Within DFT-PBEsol, CaYCuZn (F-43m, no. 216) is found to have a bulk modulus of 57 GPa.
Within DFT-PBEsol, In7P2AsSb4 (R3m) is found to have a bulk modulus of 49 GPa.
Mg$_5$SSe$_4$ (Immm, no. 71) was studied in PET-OMat-S (machine-learned potential), where its bulk modulus equals 63 GPa.
Within DFT (LDA), PbSbTe$_3$ (P2$_1$/m, no. 11) is found to have a bulk modulus of 45 GPa.
Cd$_5$ZnS$_4$Se$_2$ (Cm, no. 8) was studied in PET-OMat-S (machine-learned potential), where its bulk modulus equals 51 GPa.
MnFeB$_2$ (Imm2, no. 44) was studied in DFT-PBEsol, where its bulk modulus equals 291 GPa.
Mg$_2$Cd$_3$Se$_3$S$_2$ (Cm, no. 8) was studied in PET-OMat-S (machine-learned potential), where its bulk modulus equals 48 GPa.
Within PET-MAD-S 1.6 (machine-learned potential), Ag$_2$CdGeSe$_2$Te$_2$ (C2, no. 5) is found to have a bulk modulus of 44 GPa.
Within DFT-r2SCAN, MgZr$_3$ (Cmcm, no. 63) is found to have a bulk modulus of 79 GPa.
Within DFT-r2SCAN, calcium pyroniobate (Ca$_2$Nb$_2$O$_7$) (C2/m, no. 12) is found to have a bulk modulus of 93 GPa.
Within DFT-PBEsol, NiAg$_4$Cu$_2$ (I4/mmm, no. 139) is found to have a bulk modulus of 125 GPa.
Hf$_2$CuPd (Fm-3m, no. 225) was studied in DFT-r2SCAN, where its bulk modulus equals 150 GPa.